Calculations on O vacancy in CaZn(CO3)2 (space group R-3) (in the growth that favours it most) with r2SCAN with HSE06 band edges yield a defect formation energy of the +2 charge state for E_F at the valence band edge of -2.33 eV, a defect formation energy of the +1 charge state for E_F at the valence band edge of 0.00 eV, a defect formation energy of the 0 charge state for E_F at the valence band edge of 2.39 eV, a defect formation energy of the -1 charge state for E_F at the valence band edge of 7.41 eV and a defect formation energy of the -2 charge state for E_F at the valence band edge of 13.48 eV.